Simulation summary

- orthorhombic TaTi3Si3Ge [Pmm2], -2.4% (001) biaxial strain: GGA-PBEsol mean atomic volume 15 Å3/atom
- monoclinic ordered Sn0.5Si1.5GeC [Cm], +2% [001] uniaxial strain: GGA-PBEsol longest C–X distance (X = first-shell neighbor) 2.228 Å, mean transverse normal strain -0.556 %
- SrCaO2 [R-3m]: r²SCAN computed smallest valence-to-conduction band gap at the same k-point 4.114 eV
- PtAgCuAl [Pmmm]: DFT-LDA mean atomic volume 14 Å3/atom
- trigonal Al5BN6 [P3m1]: r²SCAN computed energy band gap 4.7 eV
- orthorhombic BeCo2O3 [Imm2]: MACE-MPA-0 (machine-learned potential) (remark: not the ground state) bulk modulus K 127 GPa
- MoTe2, 2D sheet, +2% equibiaxial in-plane strain: PET-OMat-S (machine-learned potential) (remark: without LO-TO splitting) highest optical phonon frequency at Γ 285 cm-1
- orthorhombic MnFePtNi5 [Immm]: GGA-PBEsol net spin moment 1.2 μ_B/atom
- trigonal HfSi2Ge3 [P3m1]: PET-OMat-S (machine-learned potential) enthalpy of formation 0.2 eV atom⁻¹
- CoPd2Pt [P2/m], on the lattice of CoPd2Ni: optB88-vdW electronic density of states near the Fermi level (within about 0.2 eV) 1.225 states/eV per atom, average Fermi velocity 3.064 10⁵ m/s, spin polarization ratio near the Fermi energy -51.47 %, maximum site-projected spin moment 1.884 μ_B
- tetragonal Cs2PbMgBr6 [P4/mmm]: PET-OMat-S (machine-learned potential) isotropic shear modulus μ (Hill approximation) 8.88 GPa, isotropic Young's modulus in the Voigt–Reuss–Hill (VRH) scheme 23.17 GPa, elastic stiffness coefficient c11 41.47 GPa, elastic stiffness coefficient c12 8.14 GPa, elastic stiffness coefficient c13 9.46 GPa, elastic stiffness coefficient c33 41.60 GPa
- monoclinic Na4SnO3 [Cc]: r²SCAN lattice parameter a 5.785 Å, lattice parameter b 16.59 Å, cell parameter along the c axis 5.851 Å, density ρ 3.258 g cm⁻³, mean nearest-neighbour distance 2.166 Å, ∠(a, c) of the conventional cell 110.1 deg
- Cu3Se2 [P-421m], +2.25% shear strain between [001] and [110]: GGA-PBEsol electronic density of states near the Fermi level (within about 0.2 eV) 0.798 states/eV per atom, energy relative to the unstrained structure 0.406 meV/atom
- cubic TiO2 [Fd-3m], -2.4% [001] uniaxial strain: GGA-PBE energy relative to the unstrained structure 1.576 meV/atom, uniaxial stress (tension positive) -0.789 GPa
- Co [Fm-3m]: PET-OMat-S (machine-learned potential) maximum phonon frequency at Γ (simulation cell) 239.5 cm-1
- WSiC2 [P3m1], +1.5% biaxial strain in the (0001) plane: GGA-PBEsol electronic density of states near the Fermi level (within about 0.2 eV) 0.254 states/eV per atom, average Fermi velocity 4.683 10⁵ m/s, energy relative to the unstrained structure 7.340 meV/atom, average in-plane normal stress (+ tensile, − compressive) 6.798 GPa
- orthorhombic LiAlBr4 [Cmmm]: DFT-LDA CBM effective mass 0.31 m_e
- orthorhombic PbTiO4 [Cmmm]: DFT-LDA mean atomic volume 12 Å3/atom
- hexagonal BN [P-6m2]: vdW-DF-cx isotropic shear modulus μ (Hill approximation) 102.2 GPa, isotropic Young's modulus in the Voigt–Reuss–Hill (VRH) scheme 250.5 GPa, elastic stiffness coefficient c11 923.9 GPa, elastic stiffness coefficient c12 225.6 GPa, elastic stiffness coefficient c13 -1.81 GPa; vs experiment: BN (cubic, F-43m): shear modulus = 405 GPa (polycrystal, 298 K, binderless sintered, grain size 2-12 um); BN (h-BN, P63/mmc): Young's modulus = 84 GPa (ceramic, 298 K)
- trigonal Nb3W2Mo [P3m1]: LAK electronic density of states near the Fermi level (within about 0.2 eV) 0.702 states/eV per atom
- half-Heusler ScNiBi: DFT-LDA mean atomic volume 19 Å3/atom
- rhombohedral Na2HCl [R-3m], -2.4% (0001) biaxial strain: GGA-PBEsol out-of-plane strain normal to (0001) 1.392 %
- rhombohedral Ta2SiS2 [R-3m], -1.5% (0001) biaxial strain: PBE+D3(BJ) out-of-plane strain normal to (0001) 1.337 %
- orthorhombic SnSi2Ge3 [Imm2], -3% [010] uniaxial strain: DFT-LDA longest Si–X distance (X = first-shell neighbor) 2.406 Å, mean transverse normal strain 0.635 %
- orthorhombic ordered Sn0.25Si0.75O2 [Fmm2], at 3 gigapascals: rigid-ion Morse (force field) mean atomic volume 20 Å3/atom
- cubic perovskite SrFeO3 [Pm-3m], ↑↓↑↓ spin stacking of (001) planes: GGA-PBEsol lattice parameter a 3.800 Å, density ρ 5.795 g cm⁻³, mean nearest-neighbour distance 2.053 Å; vs experiment: SrFeO3 (cubic perovskite, Pm-3m): a = 3.868 Å (powder, synchrotron XRD); SrFeO3 (perovskite, Pm-3m): density = 5.488 g/cm³ (from unit-cell volume)
- trigonal ordered Ta0.5Nb0.5MoC [P3m1]: GGA-PBEsol enthalpy of formation -0.4 eV atom⁻¹
- rhombohedral GaAl2B2N5 [R3m], ordered R3m structure with 12% unlike-atom pairs: HSEsol (remark: doubtful: it includes the strain energy of another functional's geometry) energy relative to the R3m ordering with 25% unlike pairs -4.796 meV/atom
- hexagonal AlBNP [P-6m2]: PBE+D3(BJ) (remark: without LO-TO splitting) highest optical phonon frequency at Γ 1022 cm-1
- cubic Mg2Sn, at 2 gigapascals: GGA-PBEsol lowest ω_opt(Γ) (< 0 if imaginary) 208.0 cm-1
- Ti3Al5 [Pmmm], +2% biaxial strain in the (010) plane: GGA-PBEsol lattice parameter a 3.960 Å, lattice parameter b 3.938 Å, cell parameter along the c axis 8.216 Å, density ρ 3.610 g cm⁻³, mean nearest-neighbour distance 2.775 Å, shortest Al–X distance (X in the first shell) 2.756 Å
- MoSe2, 2D sheet, uniaxial ΔL/L_0 = -1.2% along the in-plane direction orthogonal to a shortest lattice vector: rSCAN ionisation energy 5.6 eV